DFT results

r2SCAN run on Cu3BO6 (Pnma) finished: ρ = 5.52 g/cc, formation energy ΔEcp relative to the most competing phases = 89 meV/atom, E_coh per atom = 4.53 eV per atom
r2SCAN run on TaN2 (C2/m) finished: ρ = 7.89 g/cc, formation energy ΔEcp relative to the most competing phases = 57 meV/atom, E_coh per atom = 6.92 eV per atom
r2SCAN run on ZnGeF4 (No. 4) finished: ρ = 4.24 g/cc, formation energy ΔEcp relative to the most competing phases = 47 meV/atom, E_coh per atom = 3.85 eV per atom
r2SCAN run on ScGaHfO5 (No. 6) finished: ρ = 6.08 g/cc, formation energy ΔEcp relative to the most competing phases = 27 meV/atom, E_coh per atom = 6.69 eV per atom